NaEu(CO$_{3}$)$_{2}$ (space group Pmc2$_{1}$, no. 26) | DFT (r2SCAN) | valence band effective density of states N$_{v}$ at 300 K 3.4e+20 cm^-3 | energy separation to the next valence band of the same spin 0.00 eV | energy spacing ΔE between the α- and β-spin valence-band tops 0.28 eV